First-principles data

DFT-HSE06 run on trigonal Au5Cu4Ge2Sb in P3m1, trigonal finished: DOS near E_F (about ±0.4 eV) = 0.279 states/eV per atom
TM run on trigonal Au2Cu7Sn3 in P3m1, trigonal finished: DOS near E_F (about ±0.4 eV) = 0.336 states/eV per atom
DFT-PBEsol run on tetragonal Fe4CoNi15 in P4/mmm, tetragonal, -2% uniaxial strain along [110] finished: DOS near E_F (about ±0.4 eV) = 0.989 states/eV per atom, spin polarisation in the vicinity of the Fermi level = -63.57 %, largest atomic spin magnetic moment = 2.854 μ_B, energy difference ΔE with respect to the unstrained lattice = 4.072 meV/atom, uniaxial stress σ (positive in tension) = -6.690 GPa
DFT-HSE06 run on triclinic In3Ga3N3PAs2 in P1, triclinic finished: DOS near E_F (about ±0.4 eV) = 0.099 states/eV per atom
HSEsol run on triclinic Co2NiPd2Al5 in P-1, triclinic finished: DOS near E_F (about ±0.4 eV) = 0.377 states/eV per atom
DFT-PBEsol run on rhombohedral InGa6N4As3 in R3m, rhombohedral, +1% biaxial strain in the (0001) plane finished: DOS near E_F (about ±0.4 eV) = 0.116 states/eV per atom, energy difference ΔE with respect to the unstrained lattice = 1.914 meV/atom, average of the two in-plane principal stresses (tension taken as positive) = 1.812 GPa
DFT-r2SCAN run on Cu4MgCd3Bi4 in P-43m finished: DOS near E_F (about ±0.4 eV) = 0.302 states/eV per atom
DFT-PBEsol run on trigonal Ba2SrFe3O9 in P-3m1, trigonal, +2.25% shear strain between [11-20] and [1-100] finished: DOS near E_F (about ±0.4 eV) = 0.246 states/eV per atom, spin polarisation in the vicinity of the Fermi level = -28.06 %, largest atomic spin magnetic moment = 2.756 μ_B, energy difference ΔE with respect to the unstrained lattice = 1.921 meV/atom, τ = 2.389 GPa
DFT-PBEsol run on orthorhombic MnNi5Ga6 in Immm, orthorhombic (remark: not the ground state) finished: DOS near E_F (about ±0.4 eV) = 0.553 states/eV per atom, spin polarisation in the vicinity of the Fermi level = -3.22 %, largest atomic spin magnetic moment = 1.777 μ_B
DFT (LDA) run on TiTa2NbS8 in P2/m finished: DOS near E_F (about ±0.4 eV) = 0.490 states/eV per atom
DFT-r2SCAN run on ScRhSi in Pnma finished: DOS near E_F (about ±0.4 eV) = 0.419 states/eV per atom
DFT-HSE06 run on orthorhombic Mn2Li5Ga in Pbam, orthorhombic, on the lattice of Mn2Ag5Ga finished: DOS near E_F (about ±0.4 eV) = 0.344 states/eV per atom, largest atomic spin magnetic moment = 4.598 μ_B
HSEsol run on hexagonal Ru2BC in P-6m2, hexagonal (remark: doubtful: the average over energy may be far from the value at the Fermi level itself, and can even change the other way) finished: DOS near E_F (about ±0.4 eV) = 0.248 states/eV per atom
DFT-r2SCAN run on rhombohedral Ba2CoB2O6 in R-3m, rhombohedral, +2.4% biaxial strain in the (0001) plane (remark: doubtful: the average over energy may be far from the value at the Fermi level itself, and can even change the other way) finished: DOS near E_F (about ±0.4 eV) = 0.250 states/eV per atom
BEEF-vdW run on orthorhombic Zr4C2NO in Imma, orthorhombic finished: DOS near E_F (about ±0.4 eV) = 0.278 states/eV per atom
DFT-r2SCAN run on orthorhombic NiPdIn2 in Pmm2, orthorhombic, +0.5% biaxial strain in the (001) plane finished: DOS near E_F (about ±0.4 eV) = 0.397 states/eV per atom, energy difference ΔE with respect to the unstrained lattice = 0.527 meV/atom, average of the two in-plane principal stresses (tension taken as positive) = 0.921 GPa
DFT-PBEsol run on orthorhombic W2Pd2AgAu in Imma, orthorhombic, at 12 GPa finished: DOS near E_F (about ±0.4 eV) = 0.435 states/eV per atom
DFT-r2SCAN run on orthorhombic Zr8Pt4Zn3Hg in Immm, orthorhombic, +3% biaxial strain in the (001) plane, other dimensions held finished: DOS near E_F (about ±0.4 eV) = 0.866 states/eV per atom, energy difference ΔE with respect to the unstrained lattice = 28.86 meV/atom, average of the two in-plane principal stresses (tension taken as positive) = 7.913 GPa
HISS run on orthorhombic V3MoC4 in Imma, orthorhombic finished: DOS near E_F (about ±0.4 eV) = 0.411 states/eV per atom
PBEsol+SOC run on tetragonal LaCuSb2O7Cl in P4/mmm, tetragonal, at 3 GPa (remark: doubtful: the average over energy may be far from the value at the Fermi level itself, and can even change the other way) finished: DOS near E_F (about ±0.4 eV) = 0.438 states/eV per atom
DFT-HSE06 run on orthorhombic Hf4CoNi3Si4 in Pmm2, orthorhombic, on the lattice of V4CoNi3Si4 finished: DOS near E_F (about ±0.4 eV) = 0.260 states/eV per atom
DFT-PBEsol run on orthorhombic BaFeCoP2 in F222, orthorhombic finished: DOS near E_F (about ±0.4 eV) = 0.553 states/eV per atom, total energy with respect to the I-4m2-ordered phase = 0.550 meV/atom
HLE17 run on tetragonal ZrMnRh2 in P4/mmm, tetragonal finished: DOS near E_F (about ±0.4 eV) = 0.421 states/eV per atom, largest atomic spin magnetic moment = 4.241 μ_B
DFT (LDA) run on monoclinic CaMg5ZnCu in C2, monoclinic finished: DOS near E_F (about ±0.4 eV) = 0.466 states/eV per atom
DFT-PBEsol run on cubic Rh2AgGe in Pm-3m, cubic finished: DOS near E_F (about ±0.4 eV) = 0.558 states/eV per atom, modulus of rigidity (Hill average) = 52.35 GPa, VRH-averaged elastic modulus E = 144.2 GPa, highest Γ-point phonon frequency of the simulation cell = 270.9 1/cm, total energy with respect to the Fm-3m-ordered phase = -36.73 meV/atom, Poisson's ratio (Voigt–Reuss–Hill average) = 0.377
DFT-r2SCAN run on orthorhombic AgSn2InTe4 in Imma, orthorhombic, Imma order with 46% unlike pairs finished: DOS near E_F (about ±0.4 eV) = 0.351 states/eV per atom, total energy with respect to the P2/m-ordered phase = -0.742 meV/atom
HISS run on Y4Au4SiGe3 in Cm, +2.4% biaxial strain in the (010) plane finished: DOS near E_F (about ±0.4 eV) = 0.297 states/eV per atom
rVV10 run on triclinic C20H16Br4InS8Se8 in P-1, triclinic, at 2 GPa finished: DOS near E_F (about ±0.4 eV) = 0.065 states/eV per atom
DFT-PBEsol run on monoclinic YPtSiGe in C2/m, monoclinic finished: DOS near E_F (about ±0.4 eV) = 0.322 states/eV per atom
DFT-PBEsol run on TiAl3Cu12 in Fmm2, -1% uniaxial strain along [100] finished: DOS near E_F (about ±0.4 eV) = 0.311 states/eV per atom, energy difference ΔE with respect to the unstrained lattice = 0.967 meV/atom, uniaxial stress σ (positive in tension) = -2.404 GPa
DFT-r2SCAN run on orthorhombic FeAu2In in Pmmm, orthorhombic, +1.5% uniaxial strain along [100] finished: DOS near E_F (about ±0.4 eV) = 0.514 states/eV per atom, largest atomic spin magnetic moment = 3.092 μ_B, energy difference ΔE with respect to the unstrained lattice = 0.488 meV/atom, uniaxial stress σ (positive in tension) = 0.852 GPa
vdW-DF-C09 run on tetragonal PtNi8 in I4/mmm, tetragonal, no spin finished: DOS near E_F (about ±0.4 eV) = 2.268 states/eV per atom